Calculated properties

ruthenium (0001) bearing a complete H adlayer in the fcc positions, surface Ru atom (bonded to 4 H and 9 Ru; 0.1 Å above the adsorbate-free surface's top heavy atom) beside adsorbed atomic H, 0.99 nm⁻² coverage / r2SCAN+rVV10 / smallest bonded Ru–H distance: 1.59 Å / maximum bond distance r_max(Ru–H): 1.80 Å / min. Ru-Ru bond distance: 2.72 Å / length of the longest ruthenium–ruthenium bond: 2.74 Å